Simulation summary

formula; symmetry; theory; result
Bi2MnBr8; C2/m; r²SCAN+U+rVV10; "sizes of spin moments (with spin-orbit coupling, Mn) 4.55 μB; net spin moment (with spin-orbit coupling) 5.00 μB per formula unit"
Zr2Ir9Zn; P4/mmm; DFT (r2SCAN); sizes of spin moments (with spin-orbit coupling, Ir) 0.00 μB
hexagonal Ti2RhAuAl2; P-6m2; DFT (r2SCAN); sizes of spin moments (with spin-orbit coupling, Ti) 0.47 μB
Ba2AgTeO6; Fm-3m; DFT (r2SCAN); "sizes of spin moments (with spin-orbit coupling, Ag) 0.36 μB; net spin moment (with spin-orbit coupling) 0.76 μB per formula unit"
RhPt2Zn; P4/mmm; DFT (r2SCAN); "sizes of spin moments (with spin-orbit coupling, Rh) 0.91 μB; sizes of spin moments (with spin-orbit coupling, Pt) 0.23 μB"
orthorhombic CrI2 (chromium diiodide); Cmc2_1; r²SCAN+U+rVV10; sizes of spin moments (with spin-orbit coupling, Cr) 3.74 μB
trigonal Rb3BiNp2O9; P-3m1; DFT (r2SCAN); sizes of spin moments (with spin-orbit coupling, Np) 0.99 μB
AgCuSbS4; Imma; DFT (r2SCAN); sizes of spin moments (with spin-orbit coupling, Cu) 0.31 μB
La2GaSn; P21/m; DFT (r2SCAN); "sizes of spin moments (with spin-orbit coupling, La) 0.17 μB; net spin moment (with spin-orbit coupling) 0.97 μB per formula unit"
PuPt2In7; I4/mmm; DFT (r2SCAN); sizes of spin moments (with spin-orbit coupling, Pu) 5.06 μB
monoclinic LaEuAu2; P2_1/m; DFT (r2SCAN); sizes of spin moments (with spin-orbit coupling, Eu) 6.78 μB
tetragonal Fe2CoPt; P4/mmm; DFT (r2SCAN); "sizes of spin moments (with spin-orbit coupling, Fe) 3.18 μB; sizes of spin moments (with spin-orbit coupling, Co) 1.97 μB"
Ag3PuCl2F6; C2/m; r²SCAN+U; "sizes of spin moments (with spin-orbit coupling, Pu) 2.64 μB; net spin moment (with spin-orbit coupling) 2.85 μB per formula unit"
monoclinic Tl2PuGeSe4; P2/m; r²SCAN+rVV10; sizes of spin moments (with spin-orbit coupling, Pu) 4.09 μB
monoclinic VSbTe4; C2/m; r²SCAN+rVV10; "sizes of spin moments (with spin-orbit coupling, V) 1.79 μB; net spin moment (with spin-orbit coupling) 1.53 μB per formula unit"
triclinic CuNi2TeO6; P1; r²SCAN+U; "sizes of spin moments (with spin-orbit coupling, Cu) 0.72 μB; sizes of spin moments (with spin-orbit coupling, Ni) 1.67 μB; net spin moment (with spin-orbit coupling) 1.00 μB per formula unit"
Hf2ZrCo3; Cmmm; DFT (r2SCAN); "sizes of spin moments (with spin-orbit coupling, Hf) 0.19 μB; sizes of spin moments (with spin-orbit coupling, Zr) 0.21 μB; sizes of spin moments (with spin-orbit coupling, Co) 1.47 μB; net spin moment (with spin-orbit coupling) 2.93 μB per formula unit"
orthorhombic Ba2BiFeS5; Pnma; r²SCAN+rVV10; sizes of spin moments (with spin-orbit coupling, Fe) 3.46 μB
orthorhombic Ba2AlNpTe5; Cmc2_1; r²SCAN+rVV10; sizes of spin moments (with spin-orbit coupling, Np) 3.67 μB
cubic Cs2NpBr6; Fm-3m; r²SCAN+U; sizes of spin moments (with spin-orbit coupling, Np) 2.84 μB
tetragonal Mg2ZrPt3; P4/mmm; DFT (r2SCAN); sizes of spin moments (with spin-orbit coupling, Zr) 0.27 μB
monoclinic Li3Ba2US6; C2/m; r²SCAN+rVV10; sizes of spin moments (with spin-orbit coupling, U) 1.09 μB
cubic ZrNi4Sn; F-43m; DFT (r2SCAN); "sizes of spin moments (with spin-orbit coupling, Ni) 0.19 μB; net spin moment (with spin-orbit coupling) 0.58 μB per formula unit"
VWNi6; Pmm2; DFT (r2SCAN); sizes of spin moments (with spin-orbit coupling, V) 0.29 μB
monoclinic Cm(SO4)Cl; P2_1/c; DFT (r2SCAN); sizes of spin moments (with spin-orbit coupling, Cm) 6.31 μB
RbNpVBr6; P-31c; r²SCAN+U; "sizes of spin moments (with spin-orbit coupling, Np) 3.65 μB; sizes of spin moments (with spin-orbit coupling, V) 2.61 μB; net spin moment (with spin-orbit coupling) 6.88 μB per formula unit"
orthorhombic Fr2CoCrS4; Fddd; r²SCAN+rVV10; "sizes of spin moments (with spin-orbit coupling, Co) 2.15 μB; sizes of spin moments (with spin-orbit coupling, Cr) 1.69 μB; net spin moment (with spin-orbit coupling) 1.00 μB per formula unit"
Ba2Nb3WO12; R-3m; r²SCAN+U; sizes of spin moments (with spin-orbit coupling, W) 0.42 μB
orthorhombic RaCu3O4; Cmmm; r²SCAN+U; sizes of spin moments (with spin-orbit coupling, Cu) 0.60 μB
fcc neptunium dihydride; -; DFT (r2SCAN); sizes of spin moments (with spin-orbit coupling, Np) 3.07 μB
orthorhombic Tl2BiNpO8; Cmmm; DFT (r2SCAN); sizes of spin moments (with spin-orbit coupling, Np) 1.00 μB
trigonal Sr3PuRe2N8; P-3m1; DFT (r2SCAN); sizes of spin moments (with spin-orbit coupling, Pu) 3.29 μB